First-principles data

r²SCAN gives LaLuCu₂O₅ (No. 8) (remark: doubtful: the cell and its end members may not have kept one structure) a formation energy referenced to the C2/m phases of La₂Cu₂O₅ and Lu₂Cu₂O₅ of 14.26 meV atom⁻¹.